Compound, Symmetry, Case, Theory, Result
MoSO6, "Pmn21, No. 31", at p = 1 GPa, rev-vdW-DF2, longest Mo–X distance (X = first-shell neighbor) 1.863 Å; volume change -4.125 %
ordered NbW0.5Mo0.5S4, "Pmm2, No. 25", +2% (010) biaxial strain, r2SCAN+rVV10, longest Mo–X distance (X = first-shell neighbor) 2.455 Å; strain perpendicular to the (010) plane -1.117 %
WMoSi4, C2/m, +1.5% uniaxial strain along [001], DFT-PBEsol, longest Mo–X distance (X = first-shell neighbor) 2.614 Å; mean transverse normal strain -0.291 %
ordered W0.25Mo0.75S2, "Pmm2, No. 25", -2% (010) biaxial strain, PBE+D3(BJ), longest Mo–X distance (X = first-shell neighbor) 2.392 Å; strain perpendicular to the (010) plane 0.688 %
CrBiMoSb3, Pm, -2.4% uniaxial strain along [100], DFT-PBEsol, longest Mo–X distance (X = first-shell neighbor) 2.812 Å; mean transverse normal strain 0.891 %
ordered W0.75Mo0.25Se2, "Pmm2, No. 25", uniaxially strained by -0.8% along [100], rev-vdW-DF2, longest Mo–X distance (X = first-shell neighbor) 2.547 Å; mean transverse normal strain 0.151 %
Mo3ZrTe8, "Pm, No. 6", uniaxially strained by +1.2% along [001], rVV10, longest Mo–X distance (X = first-shell neighbor) 3.109 Å; mean transverse normal strain -0.273 %
WMo, P2/m, +3% biaxial strain in the (001) plane, DFT-PBEsol, longest Mo–X distance (X = first-shell neighbor) 2.805 Å; strain perpendicular to the (001) plane -2.456 %
MoW2TaSe8, "Pmm2, No. 25", -, PBE+D3(BJ), longest Mo–X distance (X = first-shell neighbor) 2.542 Å
CrMo2N3, "Cmc21, No. 36", -, DFT-PBEsol, longest Mo–X distance (X = first-shell neighbor) 2.180 Å
Ti5MoN6, C2/m, -1.2% uniaxial strain along [001], DFT-r2SCAN, longest Mo–X distance (X = first-shell neighbor) 2.182 Å; mean transverse normal strain 0.330 %
MoW2Si6, "C222, No. 21", at p = 12 GPa, DFT-PBEsol, longest Mo–X distance (X = first-shell neighbor) 2.629 Å; volume change -4.595 %
B19 IrMo, "Pmma, No. 51", uniaxially strained by -1% along [010], DFT-r2SCAN, longest Mo–X distance (X = first-shell neighbor) 2.796 Å; mean transverse normal strain 0.207 %
PtMo3Te8, Pmm2, +0.75% biaxial strain in the (010) plane, rVV10, longest Mo–X distance (X = first-shell neighbor) 3.154 Å; strain perpendicular to the (010) plane -0.636 %
ordered W0.25Mo0.75N, "Fmm2, No. 42", uniaxially strained by -0.8% along [010], DFT-PBEsol, longest Mo–X distance (X = first-shell neighbor) 2.190 Å; mean transverse normal strain 0.183 %
ordered MoSe1.25Te0.75, "Pm, No. 6", -1.5% (001) biaxial strain, PBE+D3(BJ), longest Mo–X distance (X = first-shell neighbor) 2.703 Å; strain perpendicular to the (001) plane 0.724 %